DFT results

Crystal & Theory & N-H distance in the transition state (breaking bond) [Å] & H-F distance in the transition state (forming bond) [Å] & Magnitude of the transition state's imaginary frequency (rigid slab) [cm-1] & Net Bader charge on the adsorbate in the transition state [e] & Zero-point correction to the forward barrier [eV] \\
\hline
surface reaction N$_{2}$H$_{4}$(ads) + F(ads) → NH$_{2}$NH(ads) + HF(ads) on Mo/N-terminated β-Mo$_{2}$N(001) & rev-vdW-DF2 & 2.34 & 0.96 & 254 & -0.53 & -0.09 \\